DFT results

Crystal  Symmetry  System  expt.  Method  Result
wurtzite BeO  -  -  a = 2.69 Å, density = 3.01 g/cm³ (α)  DFT-r2SCAN  lattice parameter a 2.690 Å; unit-cell parameter c 4.370 Å; density ρ 3.032 g cm⁻³; average nearest-neighbor distance ⟨d_NN⟩ 1.643 Å; average bond length from Be to its 4 closest atoms 1.645 Å
Ta3Pd2  I4/mmm  -2% biaxial strain in the (001) plane  -  DFT-r2SCAN  lattice parameter a 3.219 Å; unit-cell parameter c 15.92 Å; density ρ 15.21 g cm⁻³; average nearest-neighbor distance ⟨d_NN⟩ 2.722 Å; min. Ta–1NN distance 2.690 Å; d_max from Ta to its first coordination shell 3.432 Å
tetragonal ordered Ge0.5Si0.5C  No. 115  +1.2% biaxial strain in the (001) plane  -  DFT-r2SCAN  lattice parameter a 3.194 Å; unit-cell parameter c 4.421 Å; density ρ 4.592 g cm⁻³; average nearest-neighbor distance ⟨d_NN⟩ 1.925 Å; min. Si–1NN distance 1.907 Å; d_max from Si to its first coordination shell 1.907 Å
orthorhombic Sr2Al3Ge  No. 25  -  -  DFT-r2SCAN  lattice parameter a 4.408 Å; b-axis lattice constant 4.818 Å; unit-cell parameter c 7.608 Å; density ρ 3.379 g cm⁻³; average nearest-neighbor distance ⟨d_NN⟩ 2.845 Å
rhombohedral ordered Ca0.5Sr0.5F  No. 166  -  -  DFT-r2SCAN  lattice parameter a 3.986 Å; unit-cell parameter c 19.47 Å; density ρ 3.081 g cm⁻³; average nearest-neighbor distance ⟨d_NN⟩ 2.439 Å
trigonal Sn2ZrS3Se3  No. 156  at 1 GPa  -  r2SCAN+rVV10  lattice parameter a 3.724 Å; unit-cell parameter c 17.78 Å; density ρ 5.145 g cm⁻³; average nearest-neighbor distance ⟨d_NN⟩ 2.614 Å; mean distance between the zirconium site and the 6 closest atoms 2.625 Å
tetragonal AlGaSe5  No. 82  at 1.5 GPa  -  DFT-r2SCAN  lattice parameter a 7.244 Å; unit-cell parameter c 6.381 Å; density ρ 4.876 g cm⁻³; average nearest-neighbor distance ⟨d_NN⟩ 2.448 Å; min. Al–1NN distance 2.411 Å; d_max from Al to its first coordination shell 2.411 Å
rhombohedral NiWF6  No. 148  -  -  DFT-r2SCAN  lattice parameter a 5.008 Å; unit-cell parameter c 14.00 Å; density ρ 5.839 g cm⁻³; average nearest-neighbor distance ⟨d_NN⟩ 1.968 Å